Computed values

crystal & case & method & remark & ⁶⁷Zn quadrupolar coupling constant C_Q [MHz] \\
\hline
amorphous InGaZnO$_{4}$ quenched at 270 K/ps & Zn atom (bonded to 4 O; 3.58 Å from the defect) at an O vacancy holding one H (charge -1; as H on metal; the missing O was bonded to 2 In, 1 Ga and 1 Zn; nearest metals Zn at 1.8 Å, In at 1.8 Å, Ga at 1.9 Å, In at 2.7 Å and Ga at 3.3 Å) & HSE06 on r²SCAN geometries & such values missed their lab check; a learned potential made the glass; it may ionize in a larger cell; metals trap two of the electrons, and in HSE06 such forms are almost never as stable as charge +1; includes a lasting rearrangement of the glass & 34.5 \\